compound, system, theory, remark, ΔE_sub for host + α-Sn(s) → Sn-substituted host + Si(s) [eV]
single Sn_Si substitution 5.4 Å below the Si-terminated (021) surface of C49-TiSi2, axes a < c < b, BEEF-vdW on rescaled rev-vdW-DF2 geometries, the same calculation in rev-vdW-DF2 missed its lab check on pure metals; the real surface would probably be partly covered by its own adatoms, 1.72